When Na_Sr in strontium titanium tantalum oxide (Sr2TiTaO6) (space group #123) (substituted fraction x = 1/8) is calculated with PBEsol, the energy of substitution is 1.6 eV.
We ran PBEsol on Al6P2As3Sb (space group #8) (remark: doubtful) and found that its hole eff. mass (directional harmonic avg.) is 0.277 mₑ.
When Pb_Al (site 3 of 3) in ordered Ga0.5Al0.5As (space group #156) (substituted fraction x = 1/12) is calculated with LDA (remark: doubtful), the total spin moment ms of the cell is 0.452 μB and the max. atomic spin moment ms is 0.048 μB.
We ran r2SCAN on neutral Va_Si in willemite-II Si3N4 (simulation box of 28 atoms) and found that its average outward displacement of the defect's nearest neighbors is 0.132 Å and its largest displacement of a host atom is 0.152 Å.
We ran WC on PtCuAl4 intermetallic (space group #97) and found that its formation energy per atom is -0.4 eV per atom.
When the (110) surface plane of double perovskite Ba2YTaO6 (space group #225) (thickness t = 8.9 Å) is calculated with r2SCAN, the CBM depth below vacuum is 2.8 eV.
We ran LDA on Pb substituting for V in Zr3VN4 (space group P4/mmm) (1 in 4) (remark: doubtful) and found that its total spin moment ms of the cell is 1.484 μB.
When a sheet of LiBiBr4 (space group C2/m) (2 layers) is calculated with r2SCAN, the IP is 7.2 eV.
When the (11-20) surface plane of cobalt platinum nickel silicide (CoPt2NiSi2) (space group #160) (thickness t = 5.8 Å) is calculated with PBE, the work function Φ is 5.0 eV.
We ran PBE on neutral La_i in lanthanum antimonide (La4Sb3) (space group #220) (simulation box of 28 atoms) and found that its density of electronic states g(E) within roughly 0.4 eV on either side of the Fermi level is 0.940 states/eV per atom.
We ran AM05 on the (10-10) surface plane of wurtzite AlSb (thickness t = 7.5 Å) and found that its IP is 4.7 eV. In experiments on AlSb (phase not stated), the ionisation energy is 5.22 eV (photothreshold).
When a nanosheet of ordered InTe0.5Se0.5 (space group #160) (2-layer-thick film) is calculated with PBE+D3(BJ), the calculated Eg^dir is 0.864 eV.
We ran RPBE on the (100) surface plane of beta-Ga2O3 (thickness t = 6.1 Å) and found that its IP is 6.9 eV.
When neutral O_i in ordered Ga0.5Al1.5O3 (space group #146) (relative to the pure elements, supercell of 40 atoms) is calculated with MACE-MPA-0 (machine-learned potential), the E_f is 3.5 eV.
When Ni8GeSi3 (space group Pm) is calculated with PBE, the calculated bandgap is 0.0 eV.
We ran MS2 on the (100) surface plane of rutile-type SiO2 (thickness t = 6.4 Å) (remark: doubtful: it includes the strain energy of another functional's geometry) and found that its γ_surf is 1.4 J/m^2. Experimentally, SiO2 (phase not stated) has a mean surface energy of 0.287 J/m².
When the (11-20) surface plane of potassium magnesium arsenide (KMgAs) (space group #186) (thickness t = 8.9 Å) is calculated with HSE06@PBE, the IP is 3.1 eV.
When FeCo3PtNi3 (space group P-4m2) is calculated with PBEsol, the mean atomic volume is 11 Å³ per atom.
When the (11-20) surface plane of Ga2AlAsSb2 (space group #156) (thickness t = 4.2 Å) is calculated with PBEsol, the γ_surf is 0.5 J/m^2.
When neutral Ge_Si (site 2 of 2) in ordered Ge0.25Si0.75O2 (space group #5) (simulation box of 24 atoms) is calculated with PBE0@PBE, the calculated maximum gap around the Fermi energy is 7.296 eV and the calculated energy separation between the highest filled and lowest empty states is 7.296 eV.
When Au9Cd3SnPb2 intermetallic (space group #146) is calculated with PBEsol, the formation energy per atom is -0.1 eV per atom.
We ran r2SCAN on ordered GaSb0.25P0.75 (space group #215) and found that its highest zone-center phonon frequency of the computed cell is 342.7 cm⁻¹.
When a sheet of GeBi2Te4 (space group R-3m) (1 layer) is calculated with LDA, the IP is 5.3 eV.
When a nanosheet of SnPtSe2S2 is calculated with HSE06, the CBM depth below vacuum is 4.6 eV.